{"compound": "Pb13Pr3Rh4", "space_group": "Pm-3n", "method": "DFT-r2SCAN", "Fermi-level DOS projected onto Pr 5d orbitals (per eV per Pr atom)": 0.40, "Fermi-level DOS projected onto Rh 4d orbitals (per eV per Rh atom)": 0.40, "Fermi-level DOS projected onto Pb 6s orbitals (per eV per Pb atom)": 0.062, "Fermi-level DOS projected onto Pb 6p orbitals (per eV per Pb atom)": 0.25}
{"compound": "AgCu3", "space_group": "Pmmm", "method": "DFT-r2SCAN", "Fermi-level DOS projected onto Cu 3d orbitals (per eV per Cu atom)": 0.092, "Fermi-level DOS projected onto Ag 4d orbitals (per eV per Ag atom)": 0.048}
{"compound": "TiCrGe", "space_group": "I4/mmm", "method": "DFT-r2SCAN", "Fermi-level DOS projected onto Ti 3d orbitals (per eV per Ti atom)": 0.76, "Fermi-level DOS projected onto Cr 3d orbitals (per eV per Cr atom)": 0.50, "Fermi-level DOS projected onto Ge 4s orbitals (per eV per Ge atom)": 0.018, "Fermi-level DOS projected onto Ge 4p orbitals (per eV per Ge atom)": 0.099}
{"compound": "Cd2Y", "space_group": "P6/mmm", "method": "DFT-r2SCAN", "Fermi-level DOS projected onto Y 4d orbitals (per eV per Y atom)": 1.26, "Fermi-level DOS projected onto Cd 4d orbitals (per eV per Cd atom)": 0.014}
{"compound": "CGd2Ge2Sc2", "space_group": "I4/mmm", "method": "DFT-r2SCAN", "Fermi-level DOS projected onto Gd 5d orbitals (per eV per Gd atom)": 0.13, "Fermi-level DOS projected onto Gd 4f orbitals (per eV per Gd atom)": 0.007, "Fermi-level DOS projected onto Sc 3d orbitals (per eV per Sc atom)": 0.061, "Fermi-level DOS projected onto Ge 4s orbitals (per eV per Ge atom)": 0.001, "Fermi-level DOS projected onto Ge 4p orbitals (per eV per Ge atom)": 0.022, "Fermi-level DOS projected onto C 2p orbitals (per eV per C atom)": 0.017}
{"compound": "Ca2Ni3Sn5", "space_group": "Ibam", "method": "DFT-r2SCAN", "Fermi-level DOS projected onto Ca 3d orbitals (per eV per Ca atom)": 0.29, "Fermi-level DOS projected onto Ni 3d orbitals (per eV per Ni atom)": 0.37, "Fermi-level DOS projected onto Sn 5s orbitals (per eV per Sn atom)": 0.056, "Fermi-level DOS projected onto Sn 5p orbitals (per eV per Sn atom)": 0.30}
{"compound": "Nb2Ir2In", "space_group": "P4/mbm", "method": "DFT-r2SCAN", "Fermi-level DOS projected onto Nb 4d orbitals (per eV per Nb atom)": 0.67, "Fermi-level DOS projected onto Ir 5d orbitals (per eV per Ir atom)": 0.29, "Fermi-level DOS projected onto In 5s orbitals (per eV per In atom)": 0.068, "Fermi-level DOS projected onto In 5p orbitals (per eV per In atom)": 0.26}
{"compound": "PbIr2O6", "space_group": "P-31m", "method": "DFT-r2SCAN", "Fermi-level DOS projected onto Pb 6s orbitals (per eV per Pb atom)": 0.034, "Fermi-level DOS projected onto Pb 6p orbitals (per eV per Pb atom)": 0.089, "Fermi-level DOS projected onto Ir 5d orbitals (per eV per Ir atom)": 0.74, "Fermi-level DOS projected onto O 2p orbitals (per eV per O atom)": 0.24}
{"compound": "La2Rh3InGe4", "space_group": "P-4m2", "method": "DFT-r2SCAN", "Fermi-level DOS projected onto La 5d orbitals (per eV per La atom)": 0.59, "Fermi-level DOS projected onto La 4f orbitals (per eV per La atom)": 0.090, "Fermi-level DOS projected onto Rh 4d orbitals (per eV per Rh atom)": 0.57, "Fermi-level DOS projected onto In 5s orbitals (per eV per In atom)": 0.018, "Fermi-level DOS projected onto In 5p orbitals (per eV per In atom)": 0.21, "Fermi-level DOS projected onto Ge 4s orbitals (per eV per Ge atom)": 0.029}
{"compound": "Co4GaS8", "space_group": "F-43m", "method": "DFT-r2SCAN", "Fermi-level DOS projected onto Co 3d orbitals (per eV per Co atom)": 1.09, "Fermi-level DOS projected onto Ga 4s orbitals (per eV per Ga atom)": 0.001, "Fermi-level DOS projected onto Ga 4p orbitals (per eV per Ga atom)": 0.024, "Fermi-level DOS projected onto S 3p orbitals (per eV per S atom)": 0.67}
{"compound": "HfNi2Si3", "space_group": "I4/mmm", "method": "DFT-r2SCAN", "Fermi-level DOS projected onto Hf 5d orbitals (per eV per Hf atom)": 0.45, "Fermi-level DOS projected onto Ni 3d orbitals (per eV per Ni atom)": 0.38, "Fermi-level DOS projected onto Si 3p orbitals (per eV per Si atom)": 0.15}
{"compound": "YZr3", "space_group": "Cmcm", "method": "DFT-r2SCAN", "Fermi-level DOS projected onto Y 4d orbitals (per eV per Y atom)": 0.47, "Fermi-level DOS projected onto Zr 4d orbitals (per eV per Zr atom)": 0.60}
{"compound": "GaGeIrRu", "space_group": "F-43m", "method": "DFT-r2SCAN", "Fermi-level DOS projected onto Ru 4d orbitals (per eV per Ru atom)": 0.19, "Fermi-level DOS projected onto Ir 5d orbitals (per eV per Ir atom)": 0.12, "Fermi-level DOS projected onto Ga 4s orbitals (per eV per Ga atom)": 0.026, "Fermi-level DOS projected onto Ga 4p orbitals (per eV per Ga atom)": 0.034, "Fermi-level DOS projected onto Ge 4s orbitals (per eV per Ge atom)": 0.047, "Fermi-level DOS projected onto Ge 4p orbitals (per eV per Ge atom)": 0.027}
{"compound": "Am2MoN4", "space_group": "Fddd", "method": "DFT-r2SCAN", "Fermi-level DOS projected onto Am 6d orbitals (per eV per Am atom)": 0.069, "Fermi-level DOS projected onto Am 5f orbitals (per eV per Am atom)": 1.39, "Fermi-level DOS projected onto Mo 4d orbitals (per eV per Mo atom)": 0.10, "Fermi-level DOS projected onto N 2p orbitals (per eV per N atom)": 0.15}
{"compound": "YAgAu2Al2", "space_group": "P-3m1", "method": "DFT-r2SCAN", "Fermi-level DOS projected onto Y 4d orbitals (per eV per Y atom)": 0.83, "Fermi-level DOS projected onto Ag 4d orbitals (per eV per Ag atom)": 0.068, "Fermi-level DOS projected onto Au 5d orbitals (per eV per Au atom)": 0.10, "Fermi-level DOS projected onto Al 3p orbitals (per eV per Al atom)": 0.44}
{"compound": "Al2HfSi", "space_group": "Cmcm", "method": "DFT-r2SCAN", "Fermi-level DOS projected onto Hf 5d orbitals (per eV per Hf atom)": 0.44, "Fermi-level DOS projected onto Al 3p orbitals (per eV per Al atom)": 0.13, "Fermi-level DOS projected onto Si 3p orbitals (per eV per Si atom)": 0.18}
{"compound": "CuNSc2", "space_group": "Cmcm", "method": "DFT-r2SCAN", "Fermi-level DOS projected onto Sc 3d orbitals (per eV per Sc atom)": 0.78, "Fermi-level DOS projected onto Cu 3d orbitals (per eV per Cu atom)": 0.093, "Fermi-level DOS projected onto N 2p orbitals (per eV per N atom)": 0.087}
{"compound": "AlMn2Ru3", "space_group": "Cmmm", "method": "DFT-r2SCAN", "Fermi-level DOS projected onto Mn 3d orbitals (per eV per Mn atom)": 0.44, "Fermi-level DOS projected onto Ru 4d orbitals (per eV per Ru atom)": 0.78, "Fermi-level DOS projected onto Al 3p orbitals (per eV per Al atom)": 0.19}
{"compound": "Ba2GaZrSe5", "space_group": "Cmc21", "method": "r2SCAN+rVV10", "Fermi-level DOS projected onto Ba 5d orbitals (per eV per Ba atom)": 0.074, "Fermi-level DOS projected onto Ga 4s orbitals (per eV per Ga atom)": 0.31, "Fermi-level DOS projected onto Ga 4p orbitals (per eV per Ga atom)": 0.13, "Fermi-level DOS projected onto Zr 4d orbitals (per eV per Zr atom)": 0.99, "Fermi-level DOS projected onto Se 4p orbitals (per eV per Se atom)": 0.071}
{"compound": "Ti6GaC", "space_group": "R-3", "method": "DFT-r2SCAN", "Fermi-level DOS projected onto Ti 3d orbitals (per eV per Ti atom)": 0.76, "Fermi-level DOS projected onto Ga 4s orbitals (per eV per Ga atom)": 0.005, "Fermi-level DOS projected onto Ga 4p orbitals (per eV per Ga atom)": 0.11, "Fermi-level DOS projected onto C 2p orbitals (per eV per C atom)": 0.11}
{"compound": "RuTa3Ti2", "space_group": "P63/mmc", "method": "DFT-r2SCAN", "Fermi-level DOS projected onto Ti 3d orbitals (per eV per Ti atom)": 0.50, "Fermi-level DOS projected onto Ta 5d orbitals (per eV per Ta atom)": 0.35, "Fermi-level DOS projected onto Ru 4d orbitals (per eV per Ru atom)": 0.14}
{"compound": "FeRuSb2V2", "space_group": "Pm", "method": "DFT-r2SCAN", "Fermi-level DOS projected onto V 3d orbitals (per eV per V atom)": 0.12, "Fermi-level DOS projected onto Fe 3d orbitals (per eV per Fe atom)": 0.12, "Fermi-level DOS projected onto Ru 4d orbitals (per eV per Ru atom)": 0.019, "Fermi-level DOS projected onto Sb 5s orbitals (per eV per Sb atom)": 0.001, "Fermi-level DOS projected onto Sb 5p orbitals (per eV per Sb atom)": 0.012}
{"compound": "MgYZn17", "space_group": "R3m", "method": "DFT-r2SCAN", "Fermi-level DOS projected onto Y 4d orbitals (per eV per Y atom)": 0.64, "Fermi-level DOS projected onto Zn 3d orbitals (per eV per Zn atom)": 0.006}
{"compound": "Sr2Rh3Sn5", "space_group": "Ibam", "method": "DFT-r2SCAN", "Fermi-level DOS projected onto Sr 4d orbitals (per eV per Sr atom)": 0.43, "Fermi-level DOS projected onto Rh 4d orbitals (per eV per Rh atom)": 0.77, "Fermi-level DOS projected onto Sn 5s orbitals (per eV per Sn atom)": 0.047, "Fermi-level DOS projected onto Sn 5p orbitals (per eV per Sn atom)": 0.44}